Calculated properties

[PBEsol+DMFT] FeCoNi4 (Pmmm): long-time d-shell moment in the paramagnet (maximum over sites) = 2.259 μB, largest instantaneous d-shell moment m_inst = 2.595 μB
[PBEsol+DMFT] Mn2GeSe4 (I-42m): long-time d-shell moment in the paramagnet (maximum over sites) = 4.698 μB, largest instantaneous d-shell moment m_inst = 4.731 μB